Calculated properties

trigonal CaBeNH [P3m1, trigonal] was studied in GGA-PBEsol (remark: without LO-TO splitting), where its highest-frequency Γ mode without LO–TO splitting equals 1603 cm-1.

rhombohedral PtWTe<sub>4</sub> [R-3m, rhombohedral] was studied in PET-OMat-S (machine-learned potential) (remark: doubtful: it includes the strain energy of another functional's geometry), where its formation energy from the elements equals -0.07 eV/atom.

Within GGA-PBEsol, cubic VGaF<sub>3</sub> [Pm-3m, cubic] is found to have a largest on-site spin moment of 2.238 Bohr magnetons.

trigonal AgSnSb [P3m1, trigonal] was studied in LDA (remark: doubtful: it includes the strain energy of another functional's geometry), where its formation energy from the elements equals 0.08 eV/atom.